Simulation summary

zincblende cadmium sulphide in F4̄3m, C_{S} by r2SCAN meta-GGA → nearest-neighbor C-Cd distance (charge state 0) 2.23 Å, distance of the C atom from the lattice site, charge 0 0.09 Å, nearest-neighbor C-Cd distance (charge state -1) 2.18 Å, distance of the C atom from the lattice site, charge -1 0.09 Å